Calculated properties

compound, space group, case, method, remark, result
"bare CoSi2(111), ending in a Si-Co-Si trilayer", -, "surface Si atom (bonded to 3 Co and 3 Si, and to F of the adsorbate; 0.1 Å below the adsorbate-free surface's top heavy atom) beside reacted CF3 (split into CF2 (on Co and Si) and F (on Si)), coverage 0.91 per nm²", r2SCAN+rVV10, other products may be lower, minimum bond distance r_min(Si–Co) 2.31 angstrom; max. Si-Co bond distance 2.32 angstrom; minimum bond distance r_min(Si–Si) 2.57 angstrom; maximum Si–Si bond length 2.58 angstrom; silicon–fluorine bond distance to the adsorbate 1.60 angstrom
cubic RhAl (rhodium aluminide), #221, "freestanding 0.44-nm-diameter nanowire oriented along the [111] direction, modeled as a periodic Al3Rh3 cell of 6 atoms", RPBE on rescaled r2SCAN geometries, "its moments gain little, and may vanish with more k-points", DOS at E_F 1.26 states/(eV atom)
the sublimation HfI4(s) → HfI4(g), -, "chain structure, space group C2/c, 4 formula units per primitive cell", rev-vdW-DF2, this method missed its lab check on differences between like compounds, ΔZPVE (solid → vapor) -1.5 kJ/mol
amorphous indium gallium zinc oxide with an atomic ratio of In:Ga:Zn = 1:1:2, -, "Zn atom (bonded to 4 O; 2.47 Å from the defect) at an O vacancy holding two H (charge +2; as one H on metal and a hydroxyl; the missing O was bonded to 2 In and 2 Zn; nearest metals Zn at 1.8 Å, In at 2.1 Å, In at 2.4 Å, Zn at 3.0 Å and Ga at 3.4 Å)", DFT-r2SCAN, such values missed their lab check; a learned potential made the glass, ⁶⁷Zn quadrupole coupling constant (C_Q) -16.5 MHz; quadrupolar asymmetry 0.36
single adatom of Ru on Cu(100) with one quarter of its top-layer sites taken by Al, -, -, DFT-PBEsol, the same calculation in r2SCAN+rVV10 missed its lab check on metal adatoms; the added element's arrangement is assumed, adatom binding energy relative to the free atom (negative = bound) -4.936 eV
gaseous Ta(NtBu)F2, -, name: (tert-butylimido)difluorotantalum, B2GP-PLYP-D3(BJ)//ωB97X-D3(BJ), not checked against measurements, ionisation energy (vertical) 8.28 eV; first adiabatic ionization energy 7.75 eV; vertical electron affinity EA_v 1.36 eV; adiabatic electron affinity (AEA) 1.41 eV; vertical photodetachment energy of the anion 1.47 eV
"imidazole adsorbed on dried amorphous SiO2, with strained, exposed Si and 1.4 free OH per nm²", -, "undissociated, 0.69 molecules/nm²", RPBE-D3//r2SCAN+rVV10, "the same calculation in r2SCAN+rVV10 missed its lab check; one small patch, and a learned potential made the glass; the surface is metastable, as it has a lower form", adsorption energy (negative if bound) -1.74 eV
rearranged configuration of clean monoclinic HfO2(001) after HBr adsorption at 0.9 molecules/nm², -, "periodic surface cell, 1.05 nm² in area", r2SCAN+rVV10, from a provisional projection, "initial-state average ICOHP of the back bonds to O left unbroken, for surface Hf that gains 1 added Br neighbors -5.24 eV; mean ICOHP of the intact Hf–O back bonds after modification, for surface Hf bonded to 1 added Br -4.75 eV"
glassy InGaZnO4, -, "H atom (of a hydroxyl; nearest O at 0.971 and 2.03 Å; its O has In at 2.19 Å (which has 6 O), In at 2.21 Å (5 O), In at 2.30 Å (5 O)) at an O vacancy holding two H (charge +2; as one H on metal and a hydroxyl; the missing O was bonded to 2 Ga and 1 Zn; nearest metals Ga at 2.0 Å, Zn at 2.1 Å, Ga at 2.5 Å, Ga at 3.1 Å and In at 3.4 Å)", DFT-r2SCAN, "such values missed their lab check, which had only other elements; a learned potential made the glass", nuclear quadrupole coupling constant C_Q of ²H 0.281 MHz; quadrupolar asymmetry 0.04
an antiparallel bilayer of MoSi2N4 in AbBcBbA BaAcAaB stacking, -, "sites lettered from the bottom, anions in capitals", rev-vdW-DF2, not checked against measurements, valence band edge E_v relative to the vacuum above the top surface -5.528 eV; vacuum-aligned CBM (top-side vacuum reference) -3.831 eV
amorphous indium gallium zinc oxide with an atomic ratio of In:Ga:Zn = 5:1:3, -, "O atom (bonded to 4 In; 3.72 Å from the defect) at an O vacancy (charge +2; the missing O was bonded to 1 Ga and 2 Zn; nearest metals Zn at 2.4 Å, Zn at 2.5 Å, Ga at 2.7 Å, In at 2.9 Å and Ga at 3.4 Å)", DFT-r2SCAN, "not checked against measurements; a learned potential made the glass; without the cell's charged background, about 0.2 eV higher per unit of positive charge; with the core hole its sign may differ", initial-state O 1s core-level shift (CLS) from the mean O binding energy in the defect-free film 0.25 eV; initial-state O 1s core-level binding energy shift relative to the same atom in the defect-free structure 0.04 eV
a Si dangling bond (backed by two Si and one O) near the interface of HfO2/SiO2 on Si(001), -, "0.6 Å into the Si from interface 1, the upper (001) face of Si against SiO2, total charge 0, reaction: Si• + H2S → Si-SH + H", RPBE, "one path at one site in one model; the released atom ends up bonded, not free; not checked against measurements", total-energy change from initial to final state -0.96 eV
TiHCpCl2 adsorbed on Al-terminated γ-TiAl(110), -, -, optB88-vdW//rev-vdW-DF2, the same calculation in rev-vdW-DF2 missed its lab check, "ΔE_form (ref. Ti(s), CH4(g), HCl(g), H2(g)) 0.18 eV"
SnCl4⁺ + H2O + 2e⁻ channel in electron ionization of gas-phase SnCl4(OH2), -, -, PBE0-D3(BJ)//ωB97X-D3(BJ), not checked against measurements, thermochemical reaction threshold ΔE(0 K) 11.32 eV
niobium tin carbide MAX phase, -, -, r2SCAN + spin-orbit coupling + Boltzmann transport, the same calculation in r2SCAN missed its lab check, "ρ_a(673 K), phonon-limited 36.6 micro-ohm cm; electrical resistivity due to phonon scattering at 673 K, current along c 82.7 micro-ohm cm; direction-averaged phonon-limited resistivity at 673 K 45.0 micro-ohm cm"
H2O2 + SiH(OH)(SiH3)2 → H2O + Si(OH)2(SiH3)2 (in water), -, "1 mol dm⁻³ in pure water, undissociated forms, no explicit solvent", DLPNO-CCSD(T)/CBS//B3LYP-D4 plus ωB97M-V/SMD solvation, checked against only a few measurements, change in Gibbs energy on reaction at 25 °C -441.7 kJ/mol
clean Si(100)-p(2×2) with buckled dimers, -, "C atom (bonded to 3 H and C; C-C 1.51 Å) of intact adsorbed GaEt3, 0.85 nm⁻² coverage", r2SCAN ΔSCF on r2SCAN+rVV10 geometries, "not checked against measurements; at best metastable, as a reacted form is lower", C 1s chemical shift ΔE_b against C with 3 H and one C as neighbours in triethylgallium vapour -1.04 eV; initial-state part of the C 1s shift (relative to C bonded to 3 H and C in gaseous GaEt3) 1.28 eV; final-state (screening) part of the C 1s shift (relative to C bonded to 3 H and C in gaseous GaEt3) -2.32 eV
2H-aluminium nitride, -, "H(i) defect, charge -1, atom: N with 4 Al at 1.84 to 1.91 Å, 2.3 Å from the defect", PBEsol ΔSCF on r2SCAN geometries, such values missed their lab check, N 1s core-level shift (CLS) referenced to the ideal bulk crystal -0.88 eV
wurtzite beryllia, #186, P(i) defect, DFT-r2SCAN, this charge state isn't settled, "nearest-neighbour P–O distance, charge state +5 1.54 angstrom; nearest-neighbour P–O distance, charge state +1 1.66 angstrom; nearest-neighbour P–O distance, charge state 0 1.59 angstrom; nearest-neighbour P–O distance, charge state -1 1.62 angstrom"
wurtzite GaN, P63mc, "Hg on Ga's site, charge -1, no free-carrier scattering, 1e20 defects/cm³, 300 K, relaxation-time approximation", PBEsol (partly with r2SCAN force constants) + T-matrix and Boltzmann transport, "the same calculation in r2SCAN missed its lab check on dopants that give free carriers; the defect's scattering is probably a little low; from a small supercell, whose images affect the defect strongly", phonon frequency f_50 at 50% of the accumulated κ_ph 3.7 THz; phonon mean-free-path threshold below which 50% of heat conduction occurs 130 nm
bare (110) face of tungsten, -, "reaction HfCp(NMe2)3 → Hf(C5H5)(NMe2)2* + NMe2* (HfCp(NMe2)3 = (cyclopentadienyl)tris(dimethylamido)hafnium) at a full inhibitor layer of 1-hexyne (bound by BuCCH → C6H9* + ½ H2; 5.4 per nm²), 1.48 nm² of surface per supercell", optB88-vdW//r2SCAN+rVV10, "not checked against measurements; from a constrained structure, not a true saddle", "E_TS relative to the separated reactants 9.10 eV; activation barrier from the adsorbed state 9.93 eV; shift of the transition-state energy by the inhibitor, inhibited less uninhibited surface, each at its best site 11.33 eV"
otherwise clean Si(001)-2×1, -, "reaction SiH2* → SiH* + H* (decomposition of an adsorbed fragment; the group's H moves to a surface Si atom that is bonded to its site) bridging neighbouring atoms of two dimers in one row (Ge and Ge), 2.36 nm² cell", r2SCAN+rVV10, -, E_ZPE(TS) − E_ZPE(initial state) -0.09 eV
the reaction Me-amd* + O* → CH3NC(CH2)NCH3* + OH* on Ru(10-11), -, "Me-amd: N,N'-dimethylacetamidinate", r2SCAN+rVV10//rev-vdW-DF2, not checked against measurements, "reaction energy E_rxn, non-interacting separate adsorbates 0.37 eV"
adsorbate-free Rh (111) facet, -, "surface Rh atom (bonded to 9 Rh, and to C of the adsorbate; 0.1 Å above the adsorbate-free surface's top heavy atom; one of 5 alike) beside the adsorbed product of the step Ru(dmbd)(CO)3 → Ru(dmbd)(CO)2* + CO* (dmbd = 2,3-dimethylbutadiene), 1.01 nm⁻² coverage", r2SCAN on r2SCAN+rVV10 geometries, the product may have lower forms, "Q_Bader of Rh (ground state) 0.04 e; Bader charge on Rh in the core-hole state, including the charge of the hole -0.08 e; range of initial-state Rh 3d5/2 core-level shifts among like atoms (max − min) 0.32 eV"